Simulation summary

V₂TiB₆ (space group R3̄m, No. 166) / LAK (remark: doubtful: it includes the strain energy of another functional's geometry) / energy of mixing from TiB2 and VB2 in the P6/mmm structure 7.979 meV/atom